Calculated properties

Calculations on the band of the bend of CH bonded to two C and Ru (mixed with the C-C stretch of CH bonded to two C and Ru; the 3rd highest in wavenumber of 5 such; 6 modes per cell) at the reacting site after the step RuCp2 → C10H9Ru* + H* (RuCp2 dissociates at a C-H bond of a ring) on Ru(0001), with a quarter layer of O in hcp hollows (2×2) (1.0 nm² cell) with GGA-PBEsol (remark: such values missed their lab check in r2SCAN+rVV10; the product may have lower forms) yield an intensity-weighted average harmonic wavenumber of 989 cm⁻¹.
With HSE06 at r2SCAN's lattice, we obtain for an Al–N defect pair (Al_Ge–N_O) in rutile GeO2 (No. 136) (charge +4, C1 symmetry, local vibrational mode: the highest of 4 found about its light atoms) (remark: its lab check passed, but had no case like this; the defect has a further local mode, which wasn't calculated; further local modes may be missing) a mode frequency (harmonic) of 1364 cm⁻¹.
Calculations on a gain peak (mostly the antisymmetric C-H stretch of CH2 bonded to two C) in the infrared difference spectrum (after less before, reacting groups only, field normal to the surface, 20 cm-1 line width) of the step Ru(chd)(CO)3 → Ru(chd)(CO)2* + CO (chd = 1,3-cyclohexadiene) on low-cristobalite SiO2(101) (single-silanol coverage: 4.9 nm⁻²) (lateral cell size 1.6 nm²) with r2SCAN+rVV10 (remark: such values missed their lab check in r2SCAN+rVV10; the product may have lower forms) yield a harmonic normal-mode frequency of 3063 cm⁻¹.
With RPBE at r2SCAN's lattice, we obtain for a native P interstitial in ZB InP (charge +3, Td symmetry, local vibrational mode: the highest of 2 found about its light atoms, 3-fold degenerate, in a phonon gap) (remark: its lab check passed, but had no case like this; further local modes may be missing; may depend on the cell's size and k-points) a mode frequency (harmonic) of 266 cm⁻¹.
Calculations on a N–H defect pair (N_O–H_i) in periclase (MgO) (charge +1, Cs but nearly C3v symmetry, local vibrational mode: the highest of 3, mainly a stretch of N-H) with RPBE at r2SCAN's lattice yield a mode frequency (harmonic) of 3259 cm⁻¹.
With rev-vdW-DF2, we obtain for the band of the Ti-Cl stretch of Cl bonded to Ti (mixed with the Ti-O stretch of OH bonded to Ga and Ti; the higher in wavenumber of 2 such; one mode per cell) at the reacting site after the step O-H* + TiCl4 → O-TiCl3* + HCl on a-InGaZnO4 terminated by OH at an areal density of 6.9 nm⁻² (lateral cell size 1.2 nm²) (remark: such values missed their lab check in r2SCAN+rVV10; one small patch, and a learned potential made the glass; the product may have lower forms) a harmonic normal-mode frequency of 404 cm⁻¹.
With RPBE at r2SCAN's lattice, we obtain for a H–H defect pair (H_i–H_i) in zinc-blende AlAs (No. 216) (charge 0, nearly D2d symmetry, local vibrational mode: the 2nd highest of 3, mainly a rattling of the whole H2 molecule, 2-fold degenerate) a harmonic frequency calculated in the 64-atom host supercell with one k-point of 702 cm⁻¹.
With rev-vdW-DF2, we obtain for the band of the Hf-Cl stretch of Cl bonded to Hf (one mode per cell) at the reacting site after the step HfCl4 → HfCl3* + Cl* on bare W(110) (1.1 nm² cell) (remark: such values missed their lab check in r2SCAN+rVV10; the product may have lower forms) a harmonic normal-mode frequency of 356 cm⁻¹.
With r2SCAN+rVV10, we obtain for the band of the symmetric Mo-C stretch of C bonded to three Mo, O and Ru (mixed with the skeletal bend at C bonded to three Mo, O and Ru; symmetric Ru-C stretch of C bonded to three Mo, O and Ru; the higher in wavenumber of 2 such; one mode per cell) at the reacting site after the step Ru(dmbd)(CO)3 → Ru(dmbd)(CO)2* + CO* (dmbd = 2,3-dimethylbutadiene) on clean Mo(110) surface (lateral cell size 1.1 nm²) (remark: such values missed their lab check in r2SCAN+rVV10; the product may have lower forms) a harmonic normal-mode frequency of 620 cm⁻¹ and a harmonic frequency with H replaced by D of 620 cm⁻¹.
With r2SCAN+rVV10, we obtain for the band of the C-H stretch of CH3 bonded to N (the 4th highest in wavenumber of 6 such; 2 modes per cell) at the reacting site after the step Hf(NMe2)4 → Hf(NMe2)3* + NMe2* on clean AlN(10-10) (lateral cell size 0.9 nm²) (remark: the product may have lower forms) an intensity-weighted average harmonic wavenumber of 3014 cm⁻¹, an anharmonic wavenumber ν̃_anh (Morse approximation) of 2881 cm⁻¹ and a harmonic frequency with H replaced by D of 2217 cm⁻¹.
With r²SCAN, we obtain for a vacancy–H defect pair (V_As–H_i) in cubic GaAs (charge +2, C3v symmetry, local vibrational mode: the 2nd highest of 2, a bend or wag of H across its bond to Ga, 2-fold degenerate) a mode frequency (harmonic) of 522 cm⁻¹, a harmonic frequency calculated in the 64-atom host supercell with one k-point of 534 cm⁻¹ and a harmonic frequency with the defect's H replaced by D of 376 cm⁻¹.
With r2SCAN+rVV10, we obtain for the band of the bend of GeH bonded to Ge and two Si (2 modes per cell) at the reacting site before the step O-H* + MoO2Cl2 → O-MoO2Cl* + HCl on Si0.5Ge0.5(100), with OH on each dimer's Si and H on its Ge, on alternate sides of the row (lateral cell size 1.2 nm²) (remark: one random arrangement of the alloy) an intensity-weighted average harmonic wavenumber of 562 cm⁻¹ and a harmonic frequency with H replaced by D of 401 cm⁻¹.
Calculations on the band of the bend of OH bonded to two Hf (the higher in wavenumber of 2 such; 3 modes per cell) at the reacting site before the step O-H* + TiCl4 → O-TiCl3* + HCl on hydroxyl-terminated monoclinic HfO2(-111) with 2.3 terminal and 2.3 bridged OH per nm² (lateral cell size 1.3 nm²) with rev-vdW-DF2 (remark: such values missed their lab check in r2SCAN+rVV10) yield an intensity-weighted average harmonic wavenumber of 1073 cm⁻¹.
With PBEsol at r2SCAN's lattice, we obtain for S on P's site next to interstitial H in zinc-blende GaP (F-43m) (charge 0, C3v symmetry, local vibrational mode: the 3rd highest of 3 found about its light atoms, 2-fold degenerate, in a phonon gap) (remark: its lab check passed, but had no case like this) a harmonic frequency calculated in the 64-atom host supercell with one k-point of 292 cm⁻¹.
With rev-vdW-DF2, we obtain for the band of the scissor of PH2 bonded to Ge (one mode per cell) at the reacting site after the step PH3(g) → PH2* + H* (at the two atoms of one dimer (bare Ge and bare Ge)) on bare Ge(001)-2×1 (lateral cell size 2.6 nm²) (remark: the product may have lower forms) a harmonic normal-mode frequency of 1048 cm⁻¹.
Calculations on the band of the antisymmetric stretch of H bonded to Ge and Si (one mode per cell) at the reacting site after the step Ge2H6(g) → Ge2H5* + H* (at the two atoms of one dimer (bare Ge and bare Ge)) on bare Si(001)-2×1 (lateral cell size 2.4 nm²) with r2SCAN+rVV10 (remark: the product may have lower forms) yield a harmonic normal-mode frequency of 1694 cm⁻¹ and a harmonic frequency with H replaced by D of 1201 cm⁻¹.